Computed values

OsRb2F6 (space group Fm-3m), neutral missing fluorine atom (v_F), simulation box of 36 atoms by r2SCAN+D3(BJ)-ATM → spin polarisation near the Fermi level -99.96 %, total spin moment m_s of the cell 9 μ_B, largest local spin magnetic moment μ_spin 1.676 μ_B
NiBiF6 (space group R-3) by GGA-PBEsol (remark: doubtful) → spin polarisation near the Fermi level 45.15 %